Calculated properties

[PET-OMat-S (machine-learned potential)] RuCoNi2Si8 [P2/m, No. 10]: isotropic shear modulus μ (Hill approximation) = 39.66 GPa, isotropic Young's modulus in the Voigt–Reuss–Hill (VRH) scheme = 109.9 GPa, Hill-averaged Poisson ratio = 0.385, polycrystalline longitudinal elastic wave velocity vl = 6.473 km/s, S-wave velocity of the polycrystalline material = 2.796 km/s, Debye temperature (elastic) = 393.1 K